First-principles data

According to r2SCAN+U, MgCoCl<sub>4</sub> (space group P2/m, no. 10) has a ΔE<sub>f</sub> of -1.61 eV atom⁻¹.